{"formula": "NiCu3", "sg": "C2/m", "xc": "r²SCAN", "distance between nearest copper atoms [Å]": 2.49, "nearest-neighbour Ni–Cu distance [Å]": 2.49}
{"formula": "orthorhombic Cl2 Cr1 O2 V1", "sg": "Pmm2, #25", "xc": "r2SCAN+U+rVV10", "nearest-neighbour Cr–O distance [Å]": 1.96, "nearest-neighbour V–O distance [Å]": 1.98, "nearest-neighbour Cr–Cl distance [Å]": 2.33, "nearest-neighbour V–Cl distance [Å]": 2.36}
{"formula": "monoclinic As2 O1 Ti6", "sg": "C2/m, #12", "xc": "r²SCAN", "nearest-neighbour Ti–O distance [Å]": 2.11, "nearest-neighbour Ti–As distance [Å]": 2.55}
{"formula": "cubic Hf2 Mo1 Pt1", "sg": "Fm-3m, #225", "xc": "r²SCAN", "nearest-neighbour Hf–Mo distance [Å]": 2.85, "nearest-neighbour Hf–Pt distance [Å]": 2.85}
{"formula": "orthorhombic Ag1 Au3 Ca4", "sg": "Pmm2, #25", "xc": "r²SCAN", "nearest-neighbour Ag–Au distance [Å]": 2.86, "distance between nearest gold atoms [Å]": 2.91, "nearest-neighbour Ca–Au distance [Å]": 3.06}
{"formula": "monoclinic C6H8K2O8", "sg": "P2_1/c, #14", "xc": "r2SCAN+rVV10", "nearest-neighbour H–O distance [Å]": 0.99, "nearest-neighbour H–C distance [Å]": 1.09, "nearest-neighbour C–O distance [Å]": 1.26, "nearest-neighbour K–O distance [Å]": 2.63}
{"formula": "cubic In12 Rh1 Y4", "sg": "Im-3m, #229", "xc": "r²SCAN", "nearest-neighbour Rh–In distance [Å]": 2.63, "distance between nearest indium atoms [Å]": 3.10, "nearest-neighbour Y–In distance [Å]": 3.30}
{"formula": "Ti2FePd", "sg": "P4/mmm", "xc": "r²SCAN", "nearest-neighbour Ti–Fe distance [Å]": 2.59, "nearest-neighbour Ti–Pd distance [Å]": 2.75}
{"formula": "monoclinic C12H15NO8S", "sg": "P2_1, #4", "xc": "r2SCAN+rVV10", "nearest-neighbour C–H distance [Å]": 1.08, "nearest-neighbour C–O distance [Å]": 1.22, "nearest-neighbour C–N distance [Å]": 1.37, "nearest-neighbour O–S distance [Å]": 1.43}
{"formula": "tetragonal Nb1 Ti6 Zn1", "sg": "P4/mmm, #123", "xc": "r²SCAN", "distance between nearest titanium atoms [Å]": 2.81, "nearest-neighbour Ti–Zn distance [Å]": 2.81, "nearest-neighbour Ti–Nb distance [Å]": 2.82}
{"formula": "orthorhombic Ag3 Ca2 La1", "sg": "Cmmm, #65", "xc": "r²SCAN", "nearest-neighbour Ca–Ag distance [Å]": 3.19, "nearest-neighbour La–Ag distance [Å]": 3.23}
{"formula": "cubic Br6 Cs2 Tl1 V1", "sg": "Fm-3m, #225", "xc": "r2SCAN+U+rVV10", "nearest-neighbour V–Br distance [Å]": 2.55, "nearest-neighbour Tl–Br distance [Å]": 3.09, "nearest-neighbour Cs–Br distance [Å]": 3.99}